DFT results

Within DFT-HSE06, a Fᵢ⁰ center in rubidium indium phosphide RbInP in #12 (36-atom cell) is found to have a calculated largest spacing between adjacent energy levels near the Fermi level of 1.092 eV and a calculated energy of the lowest unoccupied state relative to the highest occupied state of 0.000 eV. Al₂Ga₂HgMgS₆Se₂ in #1 was studied in DFT (LDA), where its calculated band gap equals 1.71 eV. OsHBrCl5 in Cm was studied in DFT (LDA), where its max. atomic spin moment m_s equals 0.000 Bohr magnetons. Ag₃Ca₃As₂P in #189 was studied in DFT-r2SCAN, where its mass per unit volume equals 5.504 g/cm³, its average nearest-neighbor distance ⟨d_NN⟩ equals 2.809 angstrom, its a equals 7.157 angstrom, its lattice parameter c equals 4.249 angstrom, its average distance d_avg from As to the 9 nearest atoms equals 2.944 angstrom and its average distance d_avg from P to the 9 nearest atoms equals 2.808 angstrom. Within HSEsol, the (110) surface of Sc5In4Ga in P4/mmm (9.0 Å film) (remark: doubtful: it includes the strain energy of another functional's geometry) is found to have a γ_surf of 1.16 J m-2. Within N12, a Hᵢ⁰ center in palladium boride Pd₆B in #15 (42-atom cell, B-rich) (remark: doubtful: it includes the strain energy of another functional's geometry) is found to have a formation energy of -0.14 eV. Within N12, W₃Ta₂S₈Se₂ in #1 is found to have a density of states within about 0.4 eV of the Fermi energy of 0.259 states/eV per atom. Within SevenNet-0 (machine-learned potential), the (001) surface of Sc2Zr2N3 in C2/m (16.3 Å film) is found to have a γ_surf of 1.17 J m-2.